Calculated properties

| Formula | Space group | Case | Method | Remark | γ_surf [J/m2] |
|---|---|---|---|---|---|
| sodium antimonide NaSb | P2_1/c, #14 | (100)-oriented surface | r²SCAN | - | 0.18 |
| intermetallic ScTiRu2 | Fm-3m, #225 | (110)-oriented surface | r²SCAN | - | 2.35 |
| intermetallic Ca4RhIn | P-1, #2 | (010)-oriented surface | r²SCAN | - | 0.65 |
| La3In2Ga3O12 | Ia-3d | (211) surface | r²SCAN | may be polar | 1.51 |
| niobium gallium carbide Nb4GaC3 | P6_3/mmc, #194 | (20-21)-oriented surface | r²SCAN | - | 2.40 |
| chalcopyrite zinc tin arsenide | I-42d, #122 | (110)-oriented surface | r2SCAN+rVV10 | - | 0.80 |
| zinc indium aluminum oxide ZnInAlO4 | Cmcm, #63 | (130)-oriented surface | r²SCAN | - | 1.35 |
| Ga3ZnON3 | Pmn2_1, #31 | (100)-oriented surface | r²SCAN | - | 1.77 |
| calcium bismuthide | P-3m1, #164 | (01-12)-oriented surface | r2SCAN+rVV10 | - | 0.62 |
| intermetallic Mn2CoSn | Imm2, #44 | (100)-oriented surface | r²SCAN | - | 1.30 |
| intermetallic Sc2Cu17 | R-3m, #166 | (01-15)-oriented surface | r²SCAN | - | 1.64 |
| Mg2SbN3 | C2/m | (10-1) surface | r²SCAN | - | 1.19 |